First-principles data

DFT-LDA run on cubic perovskite lead metastannate finished: electron band mass = 0.22 m₀
DFT (PBEsol) run on InGaO3 in R-3, +0.5% biaxial strain in the (0001) plane finished: electron band mass = 0.18 m₀
DFT-LDA run on MgCdZn2O4 in Pm, No. 6, +1.6% equibiaxial strain in (001), other strain components zero finished: electron band mass = 0.13 m₀
DFT-LDA run on rutile stannic oxide in P42/mnm, No. 136, under uniaxial strain of +3% in the [001] direction, other dimensions fixed finished: electron band mass = 0.14 m₀; vs experiment: unstrained SnO2 (rutile, P42/mnm): electron mass = 0.24 m_e
DFT (PBE) run on ordered AlSe0.5S0.5 in Pmn21, No. 31 finished: electron band mass = 0.88 m₀
r2SCAN+SOC run on Sc2PbHfO6 in R-3, No. 148, pressurized to 3 GPa finished: electron band mass = 1.29 m₀
PBE+D2 run on ordered MoSe1.5Te0.5 in P3m1, No. 156, -1.2% biaxial strain parallel to (0001) finished: electron band mass = 0.48 m₀
r2SCAN meta-GGA run on ordered Si1.5Ge1.5N4 in P-6, No. 174 finished: electron band mass = 0.36 m₀